Calculated properties

- fluorinated rutile-type TiO₂(110) with 5.2 F/nm² in on-top sites and 5.2 F/nm² in bridge sites, surface Ti atom (bonded to F and 5 O; 1.8 Å below the surface's top heavy atom; one of 6 alike): r2SCAN on r2SCAN+rVV10 geometries (remark: one of several forms of this termination; the surface is metastable, as it has a lower form) Bader charge of Ti (ground state) 2.36 e, Bader charge of Ti (with the core hole, counting its charge) 2.17 e